Computed values

* CuGeBi (space group P3m1): r2SCAN meta-GGA bulk modulus 39 GPa
* AuBa2 (space group Cmce): r2SCAN meta-GGA lattice constant a 4.820 Å, lattice constant b 8.141 Å, lattice constant c 15.49 Å, density 5.154 g/cm³, mean distance to the nearest neighbour 3.253 Å